Calculated properties

Compound; Space group; Theory; Volume per atom [Å³/atom]
orthorhombic Ta2Nb3Ru; Cmmm; r²SCAN; 17.2